formula	space group	case	functional	remark	result
In2GaAlSe6	C2/c, No. 15	(110) facet, t_film = 8.7 Å	PBEsol	-	ionization potential 5.84 eV
PtSeTe	C2/m, No. 12	Ga_{Pt} defect (next to 6 Se), substitution level 1/12	TM	doubtful: it includes the strain energy of another functional's geometry	substitution energy -0.62 eV